First-principles data

compound & space group & system & theory & result \\
\hline
orthorhombic TiWO4 & Cmmm, #65 & - & DFT-PBEsol & D(E) averaged from about 0.2 eV below to about 0.2 eV above EF 0.584 states/eV per atom \\
rhombohedral Sn4S7Se & R3m, #160 & neutral S interstitial, cell size N_atoms = 24 & HSE06@PBE & calculated maximum gap around the Fermi energy 1.067 eV; calculated energy separation between the highest filled and lowest empty states 1.067 eV \\